DFT results

HSE06 predicts that VZn₈ (I4/mmm) has a calculated band gap of 0.0 eV.
HSE06 gives the (10-11) surface of CaZn2Bi2 (P-3m1) (10.4 Å film) a calculated smallest direct gap of 0.932 eV.
HSE06 predicts that the (110) surface of MnNiN2 (I-42d) (6.0 Å film) has a density of states within about 0.2 eV of the Fermi level of 0.171 states/eV per atom.
r2SCAN gives ordered Mg₀.₂Hg₀.₈Se (F222) a lattice constant a of 6.153 Å, a lattice constant b of 6.158 Å and a lattice constant c of 30.56 Å.
r²SCAN+D3(BJ) gives a 2D slab of PtTa₂S₄Se₂ (C2/m) (1 layer) a cleavage energy of 0.4 J/m².
HISS predicts that Ag₂Cu₂Al₃ (R3m) has a density of states within about 0.4 eV of the Fermi level of 0.209 states/eV per atom.
HSE06 gives the (11-20) Mg₄IrPtIn₂ surface (P-6m2) (11.5 Å film) (remark: doubtful: it includes the strain energy of another functional's geometry) a surface energy of 1.1 J/m².
PBEsol gives Hf₄NiGe₄ (C2/m) an elastic Debye temperature of 349.8 K.
LDA predicts that TiGaAl (I4₁/amd) has a density of states within about 0.4 eV of the Fermi level of 0.449 states/eV per atom.
r²SCAN+D3(BJ) predicts that a sheet of ZrBrCl (R3m) (1 layer) has a mean distance to the nearest neighbour of 2.655 Å, a height between the outermost atoms of 3.542 Å and a lattice constant a of 3.468 Å.
r2SCAN gives Br substituting for Te in Zr6VTe2 (P-62m) (25% Br) a lattice constant a of 7.785 Å, a lattice constant c of 3.673 Å, a mean distance from the doped site to its 9 nearest neighbours of 3.003 Å and a change in volume per atom of -1.290 %.
r²SCAN+rVV10 predicts that the (001) face of ferberite (FeWO₄) (9.8 Å film) has a magnetic moment of 0.7 μB per atom.
HISS+SOC gives the (010) surface of CdSbO2Cl (P21/m) (6.0 Å film) an electron affinity of 2.7 eV.
r2SCAN predicts that a neutral Mg-on-Ni antisite in MgY2Ni (P4/mmm) (32-atom cell) has a density of states within about 0.4 eV of the Fermi level of 0.702 states/eV per atom.
r2SCAN gives the (10-10) surface of Nb6CN2 (P-31m) (18.4 Å film) a density of states within about 0.2 eV of the Fermi level of 0.533 states/eV per atom.
rev-vdW-DF2 gives a Ca-on-La substitution in LaPd₂Sb₂ (Cmme) (1 in 6) a density of states within about 0.4 eV of the Fermi level of 0.401 states/eV per atom.
HSE06 predicts that the (11-20) Sc₂InSe surface (R-3m) (7.3 Å film) has a density of states within about 0.2 eV of the Fermi level of 0.651 states/eV per atom.
PBEsol+DMFT predicts that an Au-on-Ag substitution in Mg₅RhAg (P4/mmm) (1 in 4) has a largest lasting moment of a d shell in the paramagnet of 0.023 μB and a largest instantaneous moment of a d shell of 0.846 μB.
r²SCAN+D3(BJ) predicts that the (010) RbHS surface (P2₁/m) (20.2 Å film) has an electron affinity of 1.3 eV.
optPBE-vdW predicts that Zr₂Co₁₂P₇ (P-6) has a density of states within about 0.4 eV of the Fermi level of 0.752 states/eV per atom, a spin polarisation near the Fermi level of -16.43 % and a largest spin moment on one atom of 0.763 μB.
r²SCAN+D3(BJ) gives Cd₂Sn₄Zn₂O₇N (P1) (far pair) a shortest distance between the two N atoms of 3.985 Å.
PBEsol predicts that RbBaRhF₆ (F-43m) has a shear modulus (Hill average) of 18.90 GPa, a Young's modulus (Hill average) of 49.14 GPa, an elastic constant C11 of 71.08 GPa and an elastic constant C12 of 25.87 GPa.
PBEsol predicts that In2CrAlO6 (R3) has a hole mass (harmonic mean over directions) of 3.287 m_e, a shear modulus (Hill average) of 92.31 GPa, a Young's modulus (Hill average) of 237.4 GPa, an elastic constant C11 of 354.4 GPa, an elastic constant C12 of 159.9 GPa and an elastic constant C13 of 116.8 GPa.
r²SCAN+rVV10 gives a Zn-on-Pt substitution in Fe₄Pt (I4/m) (1 in 5) (remark: doubtful: it includes the strain energy of another functional's geometry) a substitution energy of 0.7 eV.